First-principles data

According to r²SCAN, a neutral B vacancy (site 2 of 3) in MoB2 [P63/mmc] (48-atom cell) has a mean outward shift of the defect site's first shell of neighbours of -0.045 Å and a largest shift of a host atom of 0.045 Å. According to r²SCAN, neutral tellurium on the cadmium site (next to 2 Se and 2 Te) in Cd<sub>3</sub>SeTe<sub>2</sub> [C2, no. 5] (24-site supercell) has a mean outward shift of the defect site's first shell of neighbours of 0.264 Å and a largest shift of a host atom of 1.001 Å. At the r2SCAN+rVV10 level, a neutral tellurium vacancy (3-fold site) in SnSb<sub>2</sub>Te<sub>4</sub> [R-3m, no. 166] (28-site supercell) shows a mean outward shift of the defect site's first shell of neighbours of -0.097 Å and a largest shift of a host atom of 0.121 Å. According to PBE, neutral indium on the phosphorus site (next to 1 Ga and 3 In) in In<sub>4</sub>GaP<sub>2</sub>Sb<sub>3</sub> [Cm, no. 8] (30-site supercell) has a mean outward shift of the defect site's first shell of neighbours of 0.172 Å and a largest shift of a host atom of 0.307 Å. At the PBEsol level, a neutral O vacancy in FeOF [Pmn21] (24-atom cell) shows a mean outward shift of the defect site's first shell of neighbours of 0.133 Å and a largest shift of a host atom of 0.243 Å. At the r²SCAN level, a neutral cadmium vacancy (site 2 of 3) in Cd<sub>3</sub>Be<sub>3</sub>S<sub>5</sub>Se [P3m1, no. 156] (36-site supercell) shows a mean outward shift of the defect site's first shell of neighbours of -0.187 Å and a largest shift of a host atom of 0.263 Å. At the PBE level, a neutral oxygen vacancy (next to 1 Ga and 3 Sc) in ScGa<sub>3</sub>O<sub>6</sub> [P-3m1, no. 164] (30-site supercell) shows a mean outward shift of the defect site's first shell of neighbours of -0.112 Å and a largest shift of a host atom of 0.839 Å. According to PBEsol, neutral cerium on the lanthanum site in CeLaH<sub>4</sub> [R-3m, no. 166] (24-site supercell) has a mean outward shift of the defect site's first shell of neighbours of -0.053 Å and a largest shift of a host atom of 0.055 Å.